B1WC run on β-aluminium titanate, +2.4% [010] uniaxial strain, lateral dimensions fixed finished: calculated bandgap energy = 4.5 eV
HISS run on rhombohedral ordered GaP0.6Sb0.4 [R3m, #160], biaxially strained by +1% in the (11-20) plane finished: calculated bandgap energy = 0.5 eV
DD-r2SCANH run on orthorhombic S2 Se1 Sr4 Te1 [Pmmm, #47], lattice parameters set to Ba4SeS2Te values finished: calculated bandgap energy = 4.0 eV
DFT-HSE06 run on orthorhombic ordered Sn0.5Si0.5O2 [Cmmm, #65], under 10 GPa finished: calculated bandgap energy = 4.7 eV